Calculated properties

compound & space group & system & theory & ballistic conductance per unit area across the (001) plane [×10¹⁵ S/m²] & ballistic conductance per unit area across the (110) plane [×10¹⁵ S/m²] & ballistic conductance per unit area across the (111) plane [×10¹⁵ S/m²] \\
\hline
inverse perovskite CInTi$_3$ & - & r²SCAN geometry & HSE & 0.463 & 0.433 & 0.431 \\
AuSb2 & Pa-3 & r2SCAN structure & r²SCAN & 0.479 & 0.436 & 0.441 \\